Computed values

| Formula | System | Theory | Remark | Result |
|---|---|---|---|---|
| V_O–S complex near the a-SiO₂/a-InGaZnO₄ interface | 0.8 angstroms inside the InGaZnO₄ (amorphous) from interface 1 | DFT-r2SCAN | one site in one model; a metastable level in HSE06; the glass itself may hold the carrier; the same calculation in HSE06 missed its lab check | ε(+3/+2) − E_VBM, a-InGaZnO₄ 0.74 eV; ε(+2/+1) − E_VBM, a-InGaZnO₄ 1.13 eV; ε(+1/0) − E_VBM, a-InGaZnO₄ 0.54 eV |
| oxygen vacancy near the a-Al₂O₃/a-InGaZnO₄ interface | site with 2 In and 2 Zn neighbors in amorphous InGaZnO₄, 5.1 Å away from interface 2 | HISS | one site in one model; a metastable level in HSE06; the glass itself may hold the carrier; not converged with the cell's size; the same calculation in HSE06 missed its lab check | ε(+1/0) − E_VBM, a-InGaZnO₄ 2.59 eV |